First-principles data

Formula, Space group, System, Theory, Remark, Formation energy E_f [eV]
Ga8P6AsSb, Amm2, "Vac_P[0] (site 2 of 3), supercell size: 32 atoms, reference: pure elements", r²SCAN, -, 4.01
Zr3Pd2Zn, P4mm, "neutral Pd vacancy (13-fold site), 24-atom cell, from the pure elements", r²SCAN, -, 2.05
YCuP, P63/mmc, "neutral Cu-on-P antisite, 24-atom cell, from the pure elements", r²SCAN, -, 3.54
Pd9Au2Ag, P4/mmm, "Vac_Au[0], supercell size: 24 atoms, reference: pure elements", PET-OMat-S (machine-learned potential), -, 1.52
Ba2Pd6AlB, C2/m, "neutral Pd vacancy, 30-atom cell, from the pure elements", r2SCAN+rVV10, doubtful: it includes the strain energy of another functional's geometry, 1.46
In6NPAs4, Pm, "neutral In vacancy (site 1 of 6), 24-atom cell, from the pure elements", LDA, doubtful: it includes the strain energy of another functional's geometry, 3.59
Hg2NbF6, P-31m, "Nb_Hg[0], supercell size: 27 atoms, reference: pure elements", LDA, doubtful: it includes the strain energy of another functional's geometry, 2.58
YNi4Sb2, P4_2/mnm, "Vac_Sb[0], supercell size: 28 atoms, reference: pure elements", TM, doubtful: it includes the strain energy of another functional's geometry, 3.00
Mo4STe7, P1, "Vac_Te[0] (site 7 of 7), supercell size: 24 atoms, reference: pure elements", r2SCAN+rVV10+SOC, doubtful: it includes the strain energy of another functional's geometry, 2.79
Y2Ir3NiAl4, P-4m2, "Ni_Y[0], supercell size: 30 atoms, reference: pure elements", LDA, doubtful: it includes the strain energy of another functional's geometry, 4.16
TiCrN, P4/nmm, "neutral Ti-on-Cr antisite, 24-atom cell, from the pure elements", HSE06, doubtful: it includes the strain energy of another functional's geometry, -1.20
Mg3Y3PdGa2, P31m, "Ga_Mg[0], supercell size: 27 atoms, reference: pure elements", LDA, doubtful: it includes the strain energy of another functional's geometry, -0.52
In3GaSb4, C2, "Vac_In[0] (site 2 of 2), supercell size: 24 atoms, reference: pure elements", HSE06, doubtful: it includes the strain energy of another functional's geometry, 0.82
Ti4As3, I-43d, "Ti_As[0], 28-site supercell, μ_As at the As-rich limit", r²SCAN, -, 5.33
PdNb2S6, C2/m, "Pd_i[0], supercell size: 27 atoms, reference: pure elements", LDA, doubtful: it includes the strain energy of another functional's geometry, -0.35
Ga4Al4P7As, R3m, "Al_Ga[0] (site 3 of 4), supercell size: 48 atoms, reference: pure elements", r2SCAN-L, doubtful: it includes the strain energy of another functional's geometry, -0.49
Y2CoNiB2N2, P-4m2, "B_N[0], supercell size: 32 atoms, reference: pure elements", r²SCAN, -, 3.70
Ba2ScPd4Sn3, P-4m2, "neutral Pd-on-Sn antisite (5-fold site), 30-atom cell, from the pure elements", r²SCAN, -, 1.28
Pb2STe, P-1, "Vac_Pb[0] (next to 3 S and 3 Te), supercell size: 32 atoms, reference: pure elements", r2SCAN+rVV10+SOC, doubtful: it includes the strain energy of another functional's geometry, 1.76
AuCu3-type lanthanum tristannide, -, "Vac_La[0], 32-site supercell, μ_Sn at the Sn-rich limit", GGA-PBEsol, -, 0.09
MnFe2Co8Ni, Cmm2, "neutral Co vacancy (next to 11 Co and 1 Ni), 36-atom cell, from the pure elements", r²SCAN, "doubtful: the cells may differ in a second way, such as a distortion that only some of them made, so their differences needn't come from the stated change", 1.75
Fe2B2O5 (iron pyroborate), P-1, "Vac_O[0] (site 2 of 5), supercell size: 36 atoms, reference: pure elements", HSE06, doubtful: it includes the strain energy of another functional's geometry, 5.09
Fe2Pd3Ni3, Pmmm, "O_i[0], supercell size: 32 atoms, reference: pure elements", r²SCAN, -, -0.11
Hf6C5O, C2/m, "Vac_C[0] (site 2 of 3), supercell size: 36 atoms, reference: pure elements", r²SCAN, -, 2.31
TaCoAl5, P4/mmm, "Vac_Ta[0], supercell size: 28 atoms, reference: pure elements", WC, doubtful: it includes the strain energy of another functional's geometry, 0.08
Pt2S3 (platinum sesquisulfide), R-3m, "Vac_S[0] (site 1 of 3), 30-site supercell, μ_S at the S-rich limit", PET-MAD-S 1.6 (machine-learned potential), doubtful: it includes the strain energy of another functional's geometry, 2.10
InGeBr3, P-1, "Vac_Ge[0], supercell size: 30 atoms, reference: pure elements", SevenNet-l3i5 (machine-learned potential), -, -0.06
SnGe9Si2, Cm, "neutral Si-on-Ge antisite (site 8 of 9), 36-atom cell, from the pure elements", SevenNet-0 (machine-learned potential), -, -0.01
La2YLuO6, R3, "Vac_O[0] (site 1 of 2), supercell size: 30 atoms, reference: pure elements", MACE-MPA-0 (machine-learned potential), -, 6.32
La3Se2S, P-3m1, "Kr_i[0], supercell size: 24 atoms, reference: pure elements", OFR2, doubtful: it includes the strain energy of another functional's geometry, 5.27
InGa2AlP4, Amm2, "Al_In[0] (site 1 of 2), supercell size: 32 atoms, reference: pure elements", r²SCAN, -, -0.84
Sc8P3S4, C2/m, "Vac_Sc[0] (next to 1 P and 4 S), supercell size: 30 atoms, reference: pure elements", PET-OMAD-S (machine-learned potential), -, 2.46